We ran rev-vdW-DF2 on the RuAl(100) slab with one Ga atom substituted at the Ru site 4.3 Å below its Al-terminated surface (remark: this method missed its lab check on pure metals) and found that its formation energy of substitutional Ga at the Ru site relative to GaH3(g) − 3/2 H2(g) and Ru(s) is -1.06 eV.